Computed values

half-Heusler MgCuSn
functional: the RPA on formation and cohesion (on PBEsol's orbitals)
cohesive energy by the RPA: 2.77 eV per atom

Sb2Te2Se (Cm)
functional: HSE06 with spin-orbit coupling
valley splitting of the valence edge in HSE06: 0.000 meV
excess of the least direct gap over the band gap with spin-orbit coupling in HSE06: 0.36 eV

KCrS (#129)
functional: r2SCAN
largest atomic moment: 3.65 μB
magnetisation: 0.00 T
lead of parallel spins over the best other order: -506 meV per magnetic atom

PdSnS (#31)
functional: r²SCAN+rVV10
volume: 19.9 Å³/atom